Simulation summary

- Al(CH3)2 on NiAl(110) with mixed Al/Ni termination and a Me-amd precoverage of 3.0 per nm², 1.64 nm² cell, Me-amd: N,N'-dimethylacetamidinate: RPBE//rev-vdW-DF2 (remark: the same calculation in rev-vdW-DF2 missed its lab check on clean surfaces; the clean surface's cell may differ in width) change in adsorbate binding energy from the clean surface (positive = weakened, negative = strengthened) 1.90 eV
- chemisorbed O atom on acac-modified Mo(110) (ligand density 2.3 nm⁻²), 1.75 nm² cell, acac: acetylacetonate: rev-vdW-DF2 (remark: this method missed its lab check on clean surfaces; the layer has a lower arrangement that the search missed; the clean surface's cell may differ in width) change in adsorbate binding energy from the clean surface (positive = weakened, negative = strengthened) 0.02 eV
- (CH3)2NNH2* on dmpd-precovered Ru(0001) (1.3 dmpd/nm²), 1.59 nm² cell, dmpd: 2,4-dimethylpentadienyl: r2SCAN+rVV10//rev-vdW-DF2 (remark: the same calculation in rev-vdW-DF2 missed its lab check on clean surfaces; the clean surface's cell may differ in width) change in adsorbate binding energy from the clean surface (positive = weakened, negative = strengthened) 0.37 eV
- SiH3N(CH3)2 at the Si-terminated (111) surface of CoSi2 precovered by 3.4 acac per nm², 1.49 nm² cell, acac: acetylacetonate: rev-vdW-DF2 (remark: this method missed its lab check on clean surfaces; the surface itself rearranges; the layer rearranges into a lower form than its reference; an adsorbed state may be short-lived; it may split as it lands; the layer has a lower arrangement that the search missed; the clean surface's cell may differ in width; it binds differently on the clean surface) change in adsorbate binding energy from the clean surface (positive = weakened, negative = strengthened) 0.68 eV
- SiH2I* on Mo3Si(110) (Si-terminated) with 14.8 F per nm² pre-adsorbed, 1.35 nm² cell: r2SCAN+rVV10//rev-vdW-DF2 (remark: the same calculation in rev-vdW-DF2 missed its lab check on clean surfaces; the surface itself rearranges; the layer rearranges into a lower form than its reference; an adsorbed state may be short-lived; the layer has a lower arrangement that the search missed; may include a further rebuilding of the surface; the clean surface was searched harder than the layer) change in adsorbate binding energy from the clean surface (positive = weakened, negative = strengthened) 1.20 eV
- Ir(hfac)(CO)2 adsorbed on Ir(211) precovered with 7.7 NH per nm², 1.82 nm² cell, hfac: hexafluoroacetylacetonate: r2SCAN+rVV10//rev-vdW-DF2 (remark: the same calculation in rev-vdW-DF2 missed its lab check on clean surfaces; an adsorbed state may be short-lived; it may split as it lands; it binds differently on the clean surface) change in adsorbate binding energy from the clean surface (positive = weakened, negative = strengthened) 2.86 eV
- TaCl5 on C2H5-covered, Al-terminated Al3Ta(110) (C2H5 coverage 5.0 nm⁻²), 1.4 nm² cell: rev-vdW-DF2 (remark: this method missed its lab check on clean surfaces; it binds differently on the clean surface) change in adsorbate binding energy from the clean surface (positive = weakened, negative = strengthened) 1.88 eV
- CH3OH adsorbed on the Rh(111) surface with 1.9 preadsorbed Cp ligands per nm², 1.57 nm² cell: r2SCAN+rVV10//rev-vdW-DF2 (remark: the same calculation in rev-vdW-DF2 missed its lab check on clean surfaces; the slab's lower magnetic state isn't used; the clean surface's cell may differ in width; it binds differently on the clean surface) change in adsorbate binding energy from the clean surface (positive = weakened, negative = strengthened) 0.20 eV
- SiH3Cl on N(CH3)2-covered, Si-terminated TaSi2(10-12) (N(CH3)2 coverage 3.9 nm⁻²), 1.53 nm² cell: optB88-vdW//rev-vdW-DF2 (remark: the same calculation in rev-vdW-DF2 missed its lab check on clean surfaces; a pose with a barely broken bond is lower; an adsorbed state may be short-lived; it may split as it lands; it binds differently on the clean surface) change in adsorbate binding energy from the clean surface (positive = weakened, negative = strengthened) 0.39 eV
- SiH3CH3 on Co/Si-terminated CoSi(100) with preadsorbed acac (2.6 nm⁻²), 1.56 nm² cell, acac: acetylacetonate: RPBE//rev-vdW-DF2 (remark: the same calculation in rev-vdW-DF2 missed its lab check on clean surfaces; it may split as it lands; the clean surface's cell may differ in width; it binds differently on the clean surface) change in adsorbate binding energy from the clean surface (positive = weakened, negative = strengthened) 0.66 eV
- HF adsorbed on Al-terminated RuAl(100) precovered with 14.9 F per nm², 1.07 nm² cell: r2SCAN+rVV10//rev-vdW-DF2 (remark: the same calculation in rev-vdW-DF2 missed its lab check on clean surfaces; the surface itself rearranges; an adsorbed state may be short-lived) change in adsorbate binding energy from the clean surface (positive = weakened, negative = strengthened) -0.03 eV
- Cu(P(CH3)3)(acac) adsorbed on Al-terminated θ-CuAl2(001) precovered with 5.5 C2H5 per nm², 1.83 nm² cell, acac: acetylacetonate: r2SCAN+rVV10//rev-vdW-DF2 (remark: the same calculation in rev-vdW-DF2 missed its lab check on clean surfaces; the surface itself rearranges; an adsorbed state may be short-lived; it may split as it lands; a bond is so stretched that an adsorbate may be little more than its pieces; the clean surface was searched harder than the layer; it binds differently on the clean surface) change in adsorbate binding energy from the clean surface (positive = weakened, negative = strengthened) 3.16 eV
- SiH2I2 on Si-terminated tetragonal MoSi2(112) with 2.4 (CH3)3CN nm⁻² preadsorbed, 1.65 nm² cell: optB88-vdW//rev-vdW-DF2 (remark: the same calculation in rev-vdW-DF2 missed its lab check on clean surfaces; the clean surface's cell may differ in width) change in adsorbate binding energy from the clean surface (positive = weakened, negative = strengthened) 0.13 eV
- SiH2I2 adsorbate on RhSi(011) in the MnP structure type (axis setting b < a < c), Si-terminated and precovered with 12.6 Si atoms per nm², 1.58 nm² cell: RPBE//rev-vdW-DF2 (remark: the same calculation in rev-vdW-DF2 missed its lab check on clean surfaces; an adsorbed state may be short-lived; it may split as it lands; the search may have missed a lower arrangement of the layer; it binds differently on the clean surface) change in adsorbate binding energy from the clean surface (positive = weakened, negative = strengthened) 0.01 eV
- TiI4 on CH3CH(CH2)CH3-covered, Al-terminated Al3Ti(110) (CH3CH(CH2)CH3 coverage 3.6 nm⁻²), 1.4 nm² cell: RPBE//rev-vdW-DF2 (remark: the same calculation in rev-vdW-DF2 missed its lab check on clean surfaces; it may split as it lands; it binds differently on the clean surface) change in adsorbate binding energy from the clean surface (positive = weakened, negative = strengthened) 1.52 eV
- AlI3 adsorbed on Al/Co-terminated CoAl(110) precovered with 3.3 I per nm², 0.91 nm² cell: optB88-vdW//rev-vdW-DF2 (remark: the same calculation in rev-vdW-DF2 missed its lab check on clean surfaces; an adsorbate has partly split; it may split as it lands; a ligand has nearly left the adsorbed molecule) change in adsorbate binding energy from the clean surface (positive = weakened, negative = strengthened) 0.68 eV